- η-Hf<sub>3</sub>N<sub>2</sub>, (11-20) slab, thickness t = 11.2 Å: rev-vdW-DF2 (remark: doubtful: it includes the strain energy of another functional's geometry) surface energy per unit area 2.8 J/m^2
- InGaPAs in Pmn21, (100) surface, 8.3 Å film: GGA-PBE surface energy per unit area 0.5 J/m^2
- CrAu<sub>4</sub> in I4/m, (110) slab, thickness t = 9.3 Å: PET-OMat-S (machine-learned potential) surface energy per unit area 1.0 J/m^2
- L12 ZrIr<sub>3</sub> in Pm-3m, (111) slab, thickness t = 4.6 Å: GGA-PBEsol (remark: doubtful: it includes the strain energy of another functional's geometry) surface energy per unit area 2.6 J/m^2
- Be3ZnSTeSe2 in Cm, (010) surface, 15.2 Å film: GGA-PBEsol (remark: doubtful: it includes the strain energy of another functional's geometry) surface energy per unit area 0.7 J/m^2
- hcp Co in P6<sub>3</sub>/mmc, (0001) slab, thickness t = 4.0 Å: MACE-MPA-0 (machine-learned potential) surface energy per unit area 2.2 J/m^2; vs experiment: Co (β (HCP), P63/mmc): mean surface energy 2.1 J/m²
- InAlO<sub>3</sub> in R3m, (11-20) slab, thickness t = 4.9 Å: MACE-MPA-0 (machine-learned potential) surface energy per unit area 1.2 J/m^2
- NiAgCu2 in I-4m2, (100) surface, 7.4 Å film: DFT-LDA (remark: doubtful: it includes the strain energy of another functional's geometry) surface energy per unit area 1.9 J/m^2